Calculated properties

We ran LAK on r2SCAN geometries on cubic SrTiO3 (Pm-3m) containing 2.1×10²¹ cm⁻³ substitutional Sn on Ti sites (12.5% site fraction) (periodic array of neutral dopants, at the undoped r2SCAN lattice, no spin-orbit coupling) (remark: not checked against measurements; forms that distort the whole host were lower) and found that its impurity potential seen by electrons 0.09 eV from E_C at a crystal momentum transfer of 0.80 Å⁻¹ (rms matrix element × V_cell) is 140 eV Å³. We ran TASK on r2SCAN geometries on InN (P63mc) with Sn on 1.39% of the In sites (4.5×10²⁰ cm⁻³) (periodic array of neutral dopants, at the undoped r2SCAN lattice, no spin-orbit coupling) (remark: not checked against measurements) and found that its impurity potential seen by electrons 0.90 eV from E_C at a crystal momentum transfer of 0.37 Å⁻¹ (rms matrix element × V_cell) is 60 eV Å³. We ran TASK on r2SCAN geometries on Zn2SnO4 (P4122) with a 6.25% Mo fraction on the Sn sublattice (7.7×10²⁰ cm⁻³) (periodic array of neutral dopants, at the undoped r2SCAN lattice, no spin-orbit coupling) (remark: not checked against measurements) and found that its impurity potential seen by electrons 1.11 eV from E_C at a crystal momentum transfer of 0.63 Å⁻¹ (rms matrix element × V_cell) is 62 eV Å³. We ran TASK on r2SCAN geometries on ZnO:Ge (P63mc, [Ge] = 1.2×10²¹ cm⁻³, 2.78% of Zn sites) (periodic array of neutral dopants, at the undoped r2SCAN lattice, site symmetry 3m, no spin-orbit coupling) (remark: not checked against measurements; another form is close in energy, and other methods may prefer it) and found that its impurity potential seen by electrons 1.05 eV from E_C at a crystal momentum transfer of 0.60 Å⁻¹ (rms matrix element × V_cell) is 130 eV Å³. We ran TASK on r2SCAN geometries on InSb:Al (F-43m, N_Al = 4.5×10²⁰ cm⁻³, 3.12% of In sites) (periodic array of neutral dopants, at the undoped r2SCAN+rVV10 lattice, no spin-orbit coupling) (remark: not checked against measurements) and found that its impurity potential seen by electrons 0.74 eV from E_C at a crystal momentum transfer of 0.83 Å⁻¹ (rms matrix element × V_cell) is 32 eV Å³. When GaAlAs2 (P-4m2) with Te on 3.12% of the As sites (6.8×10²⁰ cm⁻³) (ordered alloy, periodic array of neutral dopants, at the undoped r2SCAN lattice, no spin-orbit coupling) is calculated with TASK on r2SCAN geometries (remark: not checked against measurements), the impurity potential seen by electrons 0.00 eV from E_C at a crystal momentum transfer of 1.11 Å⁻¹ (rms matrix element × V_cell) is 16 eV Å³. We ran TASK on r2SCAN geometries on diamond (Fd-3m) with Sb on 1.56% of the C sites (2.8×10²¹ cm⁻³) (periodic array of neutral dopants, at the undoped r2SCAN lattice, no spin-orbit coupling) (remark: not checked against measurements) and found that its impurity potential seen by electrons 0.00 eV from E_C at a crystal momentum transfer of 0.88 Å⁻¹ (rms matrix element × V_cell) is 44 eV Å³. We ran r²SCAN on anatase TiO2 (I41/amd) with a 1.56% Ge fraction on the Ti sublattice (4.6×10²⁰ cm⁻³) (periodic array of neutral dopants, at the undoped r2SCAN lattice, no spin-orbit coupling) (remark: not checked against measurements) and found that its impurity potential seen by electrons 0.12 eV from E_C at a crystal momentum transfer of 0.66 Å⁻¹ (rms matrix element × V_cell) is 46 eV Å³. We ran LAK on r2SCAN geometries on tantalum-doped In2O3 (Ia-3) containing 4.8×10²⁰ cm⁻³ of substitutional Ta_In (1.56% of that sublattice) (periodic array of neutral dopants, site beside 6 O, at the undoped r2SCAN lattice, site symmetry 2, no spin-orbit coupling) (remark: not checked against measurements; another form is close in energy, and other methods may prefer it) and found that its impurity potential seen by electrons 0.99 eV from E_C at a crystal momentum transfer of 0.54 Å⁻¹ (rms matrix element × V_cell) is 41 eV Å³. We ran HSE06 on r2SCAN geometries on Fd-3m diamond containing 1.4×10²¹ cm⁻³ of substitutional Sn (0.781% of all C sites) (periodic array of neutral dopants, at the undoped r2SCAN lattice, no spin-orbit coupling) (remark: not checked against measurements) and found that its impurity potential seen by electrons 0.00 eV from E_C at a crystal momentum transfer of 0.88 Å⁻¹ (rms matrix element × V_cell) is 15 eV Å³. When tetragonal SnO2 (P42/mnm) with 4.17% of the Sn atoms replaced by V (1.1×10²¹ cm⁻³) (periodic array of neutral dopants, at the undoped r2SCAN lattice, no spin-orbit coupling) is calculated with LAK on r2SCAN geometries (remark: not checked against measurements), the impurity potential seen by electrons 1.50 eV from E_C at a crystal momentum transfer of 0.65 Å⁻¹ (rms matrix element × V_cell) is 42 eV Å³. We ran TASK on r2SCAN geometries on anatase TiO2 (I41/amd) with a 3.12% Ge fraction on the Ti sublattice (9.1×10²⁰ cm⁻³) (periodic array of neutral dopants, at the undoped r2SCAN lattice, no spin-orbit coupling) (remark: not checked against measurements) and found that its impurity potential seen by electrons 0.12 eV from E_C at a crystal momentum transfer of 0.66 Å⁻¹ (rms matrix element × V_cell) is 46 eV Å³. When GaSb:Al (F-43m, N_Al = 5.5×10²⁰ cm⁻³, 3.12% of Ga sites) (periodic array of neutral dopants, at the undoped r2SCAN+rVV10 lattice, no spin-orbit coupling) is calculated with LAK on r2SCAN geometries (remark: not checked against measurements), the impurity potential seen by electrons 0.14 eV from E_C at a crystal momentum transfer of 0.89 Å⁻¹ (rms matrix element × V_cell) is 41 eV Å³. We ran TASK on r2SCAN geometries on O-doped 4H-SiC (P6₃mc, 1.56% of Si sites substituted, 7.6×10²⁰ cm⁻³) (periodic array of neutral dopants, site beside 4 C (hexagonal), at the undoped r2SCAN lattice, site symmetry m, no spin-orbit coupling) (remark: not checked against measurements; another form is close in energy, and other methods may prefer it) and found that its impurity potential seen by electrons 0.00 eV from E_C at a crystal momentum transfer of 1.18 Å⁻¹ (rms matrix element × V_cell) is 40 eV Å³. We ran LAK on r2SCAN geometries on molybdenum-doped Ga2O3 in the α (R-3c) phase (Mo on 3.12% of Ga sites, 1.3×10²¹ Mo atoms per cm³) (periodic array of neutral dopants, at the undoped r2SCAN lattice, no spin-orbit coupling) (remark: not checked against measurements) and found that its impurity potential seen by electrons 1.31 eV from E_C at a crystal momentum transfer of 0.70 Å⁻¹ (rms matrix element × V_cell) is 45 eV Å³. We ran r²SCAN on wurtzite CdS (P63mc) with Br on 6.25% of the S sites (1.2×10²¹ cm⁻³) (periodic array of neutral dopants, at the undoped r2SCAN+rVV10 lattice, no spin-orbit coupling) (remark: not checked against measurements) and found that its impurity potential seen by electrons 0.85 eV from E_C at a crystal momentum transfer of 0.47 Å⁻¹ (rms matrix element × V_cell) is 49 eV Å³. When Cl-substituted ZnTe (F-43m, Te-site dopant fraction 6.25%, dopant concentration 1.1×10²¹ cm⁻³) (periodic array of neutral dopants, at the undoped r2SCAN+rVV10 lattice, no spin-orbit coupling) is calculated with TASK on r2SCAN geometries (remark: not checked against measurements), the impurity potential seen by electrons 0.39 eV from E_C at a crystal momentum transfer of 1.03 Å⁻¹ (rms matrix element × V_cell) is 100 eV Å³. When BP (F-43m) with Se on 1.56% of the P sites (6.7×10²⁰ cm⁻³) (periodic array of neutral dopants, at the undoped r2SCAN lattice, no spin-orbit coupling) is calculated with r²SCAN (remark: not checked against measurements), the impurity potential seen by electrons 0.04 eV from E_C at a crystal momentum transfer of 0.69 Å⁻¹ (rms matrix element × V_cell) is 5 eV Å³. We ran HSE06 on r2SCAN geometries on rutile GeO2:Hf (P42/mnm) with Hf_Ge on 4.17% of Ge sites, 1.5×10²¹ cm⁻³ (periodic array of neutral dopants, at the undoped r2SCAN lattice, no spin-orbit coupling) (remark: not checked against measurements) and found that its impurity potential seen by electrons 1.54 eV from E_C at a crystal momentum transfer of 0.73 Å⁻¹ (rms matrix element × V_cell) is 31 eV Å³. When R3m InGaZnO4 with Ge substituted for 4% of the In atoms (4.9×10²⁰ cm⁻³) (crystal with Ga and Zn in separate layers, periodic array of neutral dopants, at the undoped r2SCAN lattice, no spin-orbit coupling) is calculated with LAK on r2SCAN geometries (remark: not checked against measurements), the impurity potential seen by electrons 0.80 eV from E_C at a crystal momentum transfer of 0.50 Å⁻¹ (rms matrix element × V_cell) is 79 eV Å³. We ran TASK on r2SCAN geometries on crystalline InGaZnO4 (R3m) at a substitutional Sb doping level of 3.1×10²¹/cm³ (Ga-site fraction 25%) (crystal with Ga and Zn in separate layers, periodic array of neutral dopants, at the undoped r2SCAN lattice, site symmetry m, no spin-orbit coupling) (remark: not checked against measurements) and found that its impurity potential seen by electrons 2.69 eV from E_C at a crystal momentum transfer of 1.12 Å⁻¹ (rms matrix element × V_cell) is 75 eV Å³. We ran LAK on r2SCAN geometries on AlAs:Te (F-43m, N_Te = 6.8×10²⁰ cm⁻³, 3.12% of As sites) (periodic array of neutral dopants, at the undoped r2SCAN lattice, no spin-orbit coupling) (remark: not checked against measurements) and found that its impurity potential seen by electrons 0.00 eV from E_C at a crystal momentum transfer of 1.11 Å⁻¹ (rms matrix element × V_cell) is 71 eV Å³. When cubic BN (F-43m) containing 1.3×10²¹ cm⁻³ substitutional S on N sites (1.56% site fraction) (periodic array of neutral dopants, at the undoped r2SCAN lattice, no spin-orbit coupling) is calculated with TASK on r2SCAN geometries (remark: not checked against measurements), the impurity potential seen by electrons 0.00 eV from E_C at a crystal momentum transfer of 1.74 Å⁻¹ (rms matrix element × V_cell) is 10 eV Å³. When 2H-phase MoTe2 (P63/mmc) with 2.08% Br-for-Te substitution (dopant concentration 5.4×10²⁰ cm⁻³) (bulk layered crystal, periodic array of neutral dopants, at the undoped r2SCAN+rVV10 lattice, site symmetry m, no spin-orbit coupling) is calculated with r2SCAN on r2SCAN+rVV10 geometries (remark: not checked against measurements; another form is close in energy, and other methods may prefer it), the impurity potential seen by electrons 0.02 eV from E_C at a crystal momentum transfer of 0.59 Å⁻¹ (rms matrix element × V_cell) is 37 eV Å³.